Calculated properties

Crystal & Case & Theory & Remark & Result \\
\hline
intergranular diffusion of Mg along the Σ5 (210)[001] symmetrical tilt boundary in fcc Cu & - & PBEsol & the same calculation in r2SCAN missed its lab check & Mg_Cu–V_Cu pair migration barrier along [001] 1.39 eV; Mg_Cu–V_Cu pair migration barrier along [1-20] 1.39 eV; Em(Mg_i) along [001], interstitial or interstitialcy 1.43 eV \\
Mg diffusion along the coincidence interface of Cu(111) with N-terminated wurtzite AlN(000-1) & matched at 13:9 surface cells, rotated by 13.9°, AlN strained by -2.2% and -2.2% & PBEsol & the same calculation in r2SCAN missed its lab check; an idealized interface; the cell's two interfaces act on each other across the thin layer & Mg_Cu–V_Cu pair migration barrier along [-101] 1.63 eV; Mg_Cu–V_Cu pair migration barrier along [1-21] 1.63 eV; Em(Mg_i) along [-101], interstitial or interstitialcy 1.31 eV; Em(Mg_i) along [1-21], interstitial or interstitialcy 1.31 eV \\